We ran LAK on Li6 Pb1 Sc1 (space group R-3m) and found that its average DOS within approximately ±0.2 eV of the Fermi level is 0.655 states/eV per atom.
When Fe1 Ni1 Pt1 (space group Imm2) is calculated with PBE+rVV10L, the average DOS within approximately ±0.2 eV of the Fermi level is 0.827 states/eV per atom, the average band velocity magnitude at EF is 3.406 10⁵ m/s, the spin polarization near the Fermi level is -48.26 % and the maximum site-projected spin moment is 2.909 μB.
When TaW5 (space group P2/m) is calculated with DFT-PBE, the average DOS within approximately ±0.2 eV of the Fermi level is 0.364 states/eV per atom.
When Ag2 Pb1 S5 Sn1 (space group P3m1) is calculated with rSCAN, the average DOS within approximately ±0.2 eV of the Fermi level is 0.563 states/eV per atom.